DFT results

r2SCAN+rVV10 run on Ga1 Sb1 Sn2 (No. 122) finished: wavelength of the reflectance dip = 600 nm, R at the reflectance dip = 43 %
DFT (r2SCAN) run on Y2AgGe2 (P4/mbm) finished: abs(C_Q) for Ge = 57.5 MHz, highest ν_NQR(Ge) = 9.57 MHz
DFT (r2SCAN) run on Mg1 O8 S2 Tl1 (No. 148) finished: ΔH_f = -1.64 eV atom⁻¹
hybrid DFT (HSE06) run on Rb2NaIrBr6 (P-3m1) finished: calculated lowest direct bandgap = 3.10 eV, calculated SOC-corrected band gap = 2.90 eV, calculated minimum direct band gap with spin-orbit coupling = 2.90 eV
hybrid DFT (HSE06) run on K2CePd3S6 (Fmmm) finished: calculated lowest direct bandgap = 1.77 eV, calculated SOC-corrected band gap = 1.64 eV
DFT (r2SCAN) run on Ba1 P2 S8 Ti1 (No. 147) finished: in-plane (ab) electron effective mass = 2.2 m0, effective mass of electrons along the crystallographic c axis = 6.2 m0
DFT (r2SCAN) run on La2FeAuC (P4/mmm) finished: resistivity–mean free path product along the worst axis = 29.1 ×10⁻¹⁶ Ω m²
r2SCAN+U run on trilayer nickelate La₄Ni₃O₈ finished: O 2p electron count per atom (filled states) = 4.9, band center ε_2p − E_VBM of occupied O states = -3.18 eV